First-principles data

r2SCAN predicts that an extra Rh atom in amorphous TiSi2O6 (charge -1, Fermi level at mid-gap, mean over cells' lowest sites) (remark: not checked against measurements; a learned potential made the glass) has a solution energy with bulk rhodium as the reference state of 3.93 eV and a solution energy relative to a free Rh atom of -1.47 eV.